Relaxed structures from a DFT study of the reaction N-H* + Ta(NtBu)(NEtMe)3 → N-Ta(NtBu)(NEtMe)2* + HNEtMe (first ligand exchange) on θ-TaN(0001), with a full layer of NH in the places of the next N

They can include metastable forms and reference structures, such as a clean host or a free molecule. Learned potentials proposed many of the starting structures, and made any amorphous part.

A slab (C10H36N51Ta49), relaxed in r2SCAN+rVV10 with the first 36 atoms held:
146
Lattice="10.1499 0 0 -5.0749 8.79 0 0 0 32.5" pbc="T T F"
Ta 0 0 6
Ta 5.075 0 6
Ta 2.537 1.465 6
Ta 7.612 1.465 6
Ta 0 2.93 6
Ta 5.075 2.93 6
Ta -2.537 4.395 6
Ta 2.537 4.395 6
Ta 0 5.86 6
Ta 5.075 5.86 6
Ta -2.537 7.325 6
Ta 2.537 7.325 6
N 3.383 0 7.44
N 8.458 0 7.44
N 0.846 1.465 7.44
N 5.921 1.465 7.44
N -1.692 2.93 7.44
N 3.383 2.93 7.44
N 0.846 4.395 7.44
N 5.921 4.395 7.44
N -1.692 5.86 7.44
N 3.383 5.86 7.44
N -4.229 7.325 7.44
N 0.846 7.325 7.44
Ta 0 0 8.88
Ta 5.075 0 8.88
Ta 2.537 1.465 8.88
Ta 7.612 1.465 8.88
Ta 0 2.93 8.88
Ta 5.075 2.93 8.88
Ta -2.537 4.395 8.88
Ta 2.537 4.395 8.88
Ta 0 5.86 8.88
Ta 5.075 5.86 8.88
Ta -2.537 7.325 8.88
Ta 2.537 7.325 8.88
N 3.384 0 10.314
N 8.458 0.001 10.316
N 0.846 1.465 10.315
N 5.921 1.464 10.315
N -1.692 2.93 10.315
N 3.383 2.929 10.314
N 0.847 4.395 10.314
N 5.921 4.395 10.314
N -1.692 5.859 10.314
N 3.382 5.86 10.314
N -4.229 7.326 10.313
N 0.846 7.325 10.315
Ta 0.001 0 11.769
Ta 2.537 1.464 11.77
Ta 7.61 1.466 11.771
Ta 0 2.933 11.768
Ta 5.077 2.931 11.768
Ta -2.538 4.395 11.773
Ta 2.54 4.395 11.769
Ta -0.003 5.859 11.768
Ta 5.076 5.861 11.767
Ta -2.538 7.325 11.771
Ta 2.539 7.326 11.77
Ta 0 8.787 11.769
N 0.85 1.469 13.173
N 5.924 1.461 13.173
N -1.693 2.938 13.18
N 3.383 2.932 13.174
N 0.844 4.395 13.171
N 5.923 4.396 13.175
N -1.695 5.857 13.176
N 3.386 5.863 13.174
N -4.224 7.33 13.173
N 0.841 7.321 13.173
N -1.694 8.782 13.179
N 3.379 8.787 13.175
Ta 2.52 1.463 14.641
Ta 7.589 1.469 14.642
Ta 5.086 2.945 14.63
Ta 0.011 2.955 14.632
Ta 2.556 4.382 14.637
Ta -0.03 5.856 14.64
Ta 5.08 5.867 14.624
Ta 2.548 7.341 14.648
Ta -5.067 8.782 14.636
Ta 0.007 8.759 14.635
Ta -2.539 4.4 14.665
Ta -2.535 7.316 14.654
N 3.398 0.023 15.875
N 8.468 0.02 15.873
N 0.831 1.471 15.863
N 5.892 1.463 15.855
N -1.665 2.899 15.861
N 3.395 2.916 15.869
N 0.871 4.408 15.864
N 5.9 4.405 15.885
N -1.676 5.857 15.933
N 3.376 5.856 15.869
N 0.862 7.31 15.858
N 5.901 7.336 15.852
H 8.479 0.006 16.885
H 3.475 0.058 16.884
H 0.829 1.463 16.875
H 5.851 1.462 16.863
H -1.521 2.867 16.86
H 3.385 2.912 16.881
H 0.879 4.447 16.877
H 5.659 4.404 16.866
H 3.365 5.841 16.881
H 0.71 7.209 16.857
H 5.912 7.272 16.864
H 6.748 3.119 17.885
Ta -1.861 5.763 17.923
H 6.069 0.073 18.14
H 2.171 6.735 18.465
H 7.817 1.961 18.641
H 0.892 3.122 18.577
H -2.866 8.655 18.588
H 5.548 4.874 18.677
N -0.508 6.65 18.685
N -3.504 6.657 18.685
C 7.381 2.962 18.76
H -4.6 8.442 18.845
H -0.171 1.759 18.943
N -1.749 3.994 18.87
H 4.583 6.328 18.851
C 5.617 0.015 19.131
H 4.638 0.501 19.102
C -3.607 8.04 19.102
C 5.528 5.856 19.163
C 0.293 2.655 19.363
C 1.787 6.677 19.487
C 0.402 7.339 19.555
H 6.747 2.937 19.659
H 6.251 0.556 19.837
H 1.728 5.624 19.772
C -0.758 3.63 19.882
H 0.964 2.336 20.165
H -0.266 4.537 20.228
H 2.495 7.179 20.153
H -3.466 8.18 20.183
H -1.274 3.187 20.747
C 5.516 5.63 20.672
H 4.685 4.98 20.954
H 6.452 5.161 20.986
C -0.13 7.298 20.996
H -1.112 7.773 21.04
H 5.404 6.567 21.219
H -0.236 6.27 21.345
H 0.545 7.825 21.676

A slab (C10H36N51Ta49, net moment 0.5 μB), relaxed in r2SCAN+rVV10 with the first 36 atoms held:
146
Lattice="10.1499 0 0 -5.0749 8.79 0 0 0 32.5" pbc="T T F"
Ta 0 0 6
Ta 5.075 0 6
Ta 2.537 1.465 6
Ta 7.612 1.465 6
Ta 0 2.93 6
Ta 5.075 2.93 6
Ta -2.537 4.395 6
Ta 2.537 4.395 6
Ta 0 5.86 6
Ta 5.075 5.86 6
Ta -2.537 7.325 6
Ta 2.537 7.325 6
N 3.383 0 7.44
N 8.458 0 7.44
N 0.846 1.465 7.44
N 5.921 1.465 7.44
N -1.692 2.93 7.44
N 3.383 2.93 7.44
N 0.846 4.395 7.44
N 5.921 4.395 7.44
N -1.692 5.86 7.44
N 3.383 5.86 7.44
N -4.229 7.325 7.44
N 0.846 7.325 7.44
Ta 0 0 8.88
Ta 5.075 0 8.88
Ta 2.537 1.465 8.88
Ta 7.612 1.465 8.88
Ta 0 2.93 8.88
Ta 5.075 2.93 8.88
Ta -2.537 4.395 8.88
Ta 2.537 4.395 8.88
Ta 0 5.86 8.88
Ta 5.075 5.86 8.88
Ta -2.537 7.325 8.88
Ta 2.537 7.325 8.88
N 3.382 0 10.314
N 8.458 0 10.315
N 0.845 1.464 10.314
N 5.921 1.466 10.315
N 3.383 2.93 10.315
N 8.458 2.929 10.314
N 0.845 4.395 10.314
N 5.921 4.394 10.314
N -1.691 5.86 10.315
N 3.384 5.86 10.313
N -4.229 7.325 10.315
N 0.846 7.326 10.314
Ta 2.536 1.466 11.769
Ta 7.61 1.464 11.769
Ta 0 2.932 11.768
Ta 5.073 2.93 11.77
Ta -2.536 4.396 11.769
Ta 2.537 4.397 11.769
Ta 0.001 5.861 11.772
Ta 5.077 5.859 11.768
Ta -2.536 7.325 11.772
Ta 2.537 7.323 11.769
Ta -5.074 8.788 11.77
Ta -0.003 8.789 11.768
N 0.842 1.467 13.173
N 5.917 1.463 13.174
N -1.693 2.933 13.174
N 3.383 2.93 13.173
N 0.84 4.397 13.175
N 5.929 4.397 13.173
N -1.687 5.86 13.176
N 3.389 5.861 13.171
N -4.224 7.321 13.177
N 0.844 7.326 13.177
N -1.696 8.787 13.175
N 3.382 8.788 13.173
Ta 5.061 0.003 14.628
Ta 7.605 1.447 14.636
Ta 2.532 1.479 14.636
Ta 0 2.943 14.63
Ta 5.056 2.933 14.646
Ta -2.516 4.415 14.643
Ta 2.537 4.401 14.634
Ta 5.087 5.852 14.632
Ta 2.54 7.318 14.632
Ta 5.071 8.775 14.638
Ta 0.001 5.868 14.662
Ta -2.524 7.309 14.654
N 3.37 0.025 15.853
N 8.458 0.003 15.869
N 0.83 1.455 15.863
N 5.929 1.474 15.867
N 3.374 2.931 15.873
N 8.451 2.905 15.864
N 0.855 4.373 15.857
N 5.929 4.379 15.854
N -1.694 5.849 15.934
N 3.39 5.863 15.859
N 5.912 7.326 15.872
N 0.851 7.354 15.883
H 8.477 0.039 16.881
H 0.819 1.447 16.877
H 5.964 1.485 16.878
H 3.379 2.909 16.885
H 8.419 2.882 16.878
H 0.773 4.244 16.856
H 6.085 4.456 16.854
H 3.4 5.864 16.869
H 5.859 7.305 16.882
H 0.949 7.557 16.867
H -1.677 8.756 16.865
Ta -1.512 5.904 17.927
H 1.545 5.998 17.904
H 5.342 3.158 18.197
H 4.615 5.58 18.297
H 2.067 4.484 18.618
H -3.575 8.143 18.644
H 4.842 0.633 18.736
N -2.942 5.132 18.673
N -1.513 7.762 18.712
H 0.575 7.867 18.672
N -0.008 4.872 18.785
C 1.375 5.331 18.751
H 2.502 0.785 18.9
C -0.269 8.394 19.129
C -2.68 8.506 19.149
H 0.492 2.877 19.188
C 5.753 3.235 19.207
H 6.628 2.581 19.272
C 4.918 5.586 19.346
H -1.18 3.331 19.527
C 6.144 4.685 19.531
C -0.148 3.674 19.607
H 5.153 6.612 19.635
H 1.667 5.853 19.672
H 5.001 2.873 19.915
H 4.083 5.236 19.958
H -2.855 8.435 20.231
C -0.047 8.412 20.638
H 6.003 0.056 20.873
C 6.61 4.765 20.992
H -0.081 7.394 21.034
C 0.215 3.877 21.073
H 4.269 0.214 21.151
H 1.271 4.122 21.2
H 7.445 4.084 21.164
H -3.207 5.779 21.22
H -0.378 4.687 21.503
H 0.018 2.965 21.642
H 5.799 4.496 21.675

A slab (C10H36N51Ta49, net moment 0.2 μB), relaxed in r2SCAN+rVV10 with the first 36 atoms held:
146
Lattice="10.1499 0 0 -5.0749 8.79 0 0 0 32.5" pbc="T T F"
Ta 0 0 6
Ta 5.075 0 6
Ta 2.537 1.465 6
Ta 7.612 1.465 6
Ta 0 2.93 6
Ta 5.075 2.93 6
Ta -2.537 4.395 6
Ta 2.537 4.395 6
Ta 0 5.86 6
Ta 5.075 5.86 6
Ta -2.537 7.325 6
Ta 2.537 7.325 6
N 3.383 0 7.44
N 8.458 0 7.44
N 0.846 1.465 7.44
N 5.921 1.465 7.44
N -1.692 2.93 7.44
N 3.383 2.93 7.44
N 0.846 4.395 7.44
N 5.921 4.395 7.44
N -1.692 5.86 7.44
N 3.383 5.86 7.44
N -4.229 7.325 7.44
N 0.846 7.325 7.44
Ta 0 0 8.88
Ta 5.075 0 8.88
Ta 2.537 1.465 8.88
Ta 7.612 1.465 8.88
Ta 0 2.93 8.88
Ta 5.075 2.93 8.88
Ta -2.537 4.395 8.88
Ta 2.537 4.395 8.88
Ta 0 5.86 8.88
Ta 5.075 5.86 8.88
Ta -2.537 7.325 8.88
Ta 2.537 7.325 8.88
N 3.383 0 10.315
N 8.458 -0.001 10.315
N 0.846 1.465 10.315
N 5.921 1.464 10.315
N -1.692 2.93 10.313
N 3.383 2.929 10.314
N 0.847 4.394 10.315
N 5.92 4.394 10.312
N -1.691 5.861 10.312
N 3.383 5.861 10.314
N -4.229 7.326 10.312
N 0.846 7.325 10.314
Ta -0.002 0.002 11.769
Ta 2.535 1.464 11.77
Ta 7.61 1.467 11.768
Ta -0.001 2.932 11.767
Ta 5.075 2.93 11.769
Ta -2.539 4.398 11.766
Ta 2.539 4.395 11.767
Ta 0.001 5.86 11.771
Ta 5.078 5.86 11.767
Ta -2.539 7.323 11.77
Ta 2.539 7.326 11.77
Ta -0.001 8.789 11.77
N -1.702 2.947 13.142
N 8.462 0.009 13.183
N 0.836 1.464 13.183
N 5.917 1.47 13.177
N 3.39 2.926 13.179
N 0.844 4.399 13.175
N 5.928 4.393 13.177
N -1.692 5.856 13.181
N 3.395 5.862 13.175
N 0.844 7.319 13.182
N 5.919 7.326 13.175
N -1.699 8.781 13.178
Ta 2.542 1.448 14.642
Ta 5.075 2.931 14.626
Ta 2.564 4.41 14.635
Ta 0 5.855 14.631
Ta 5.072 5.857 14.639
Ta -2.541 7.326 14.645
Ta 2.548 7.311 14.643
Ta -0.027 8.778 14.641
Ta 5.076 8.785 14.625
Ta 7.611 1.505 14.683
Ta -0.034 2.949 14.679
Ta -2.524 4.384 14.661
N 8.489 2.866 15.789
N 3.383 0.002 15.864
N 0.864 1.445 15.871
N 5.897 1.442 15.869
N 3.377 2.931 15.872
N 0.884 4.393 15.863
N 3.383 5.859 15.856
N 0.846 7.332 15.875
N 3.392 8.763 15.87
N 5.935 4.43 15.971
N -1.729 5.872 15.961
N 5.937 7.283 15.97
H 5.628 3.828 16.743
H 5.565 7.853 16.736
H -1.145 6.004 16.783
H 8.435 0.043 16.88
H 5.949 1.39 16.88
H 0.843 1.497 16.883
H 3.353 2.905 16.885
H 0.948 4.315 16.87
H 3.547 5.848 16.855
H 0.867 7.365 16.887
H -1.756 8.693 16.87
Ta 6.591 5.839 17.643
H -0.855 4.302 17.667
H 2.631 4.682 18.148
H 2.707 7.227 18.064
H 2.309 0.695 18.511
H -1.237 2.804 18.469
H -0.623 6.492 18.485
C -1.319 3.897 18.561
N 5.047 5.898 18.564
N -2.539 7.383 18.554
N 7.44 4.305 18.655
H -0.6 8.253 18.657
H -4.241 8.549 18.758
C -1.146 7.335 18.944
C -3.182 8.596 19.03
C 3.058 7.231 19.098
C 2.978 4.732 19.183
H 6.86 2.392 19.281
H 3.666 8.125 19.257
H 3.523 3.812 19.406
H -0.739 4.211 19.441
C 3.876 5.964 19.401
C 6.74 3.443 19.602
H 5.676 3.675 19.556
H 2.101 4.775 19.835
H 2.186 7.291 19.756
H -1.014 7.21 20.029
C 2.006 0.052 20.534
H 3.021 0.327 20.825
H 1.346 0.871 20.829
C 4.305 6.007 20.874
C 7.225 3.572 21.044
H 4.863 5.109 21.141
H 4.942 6.873 21.052
H -3.353 7.949 21.093
H 8.256 3.234 21.159
H 7.169 4.613 21.369
H 3.43 6.079 21.526
H 6.603 2.968 21.709
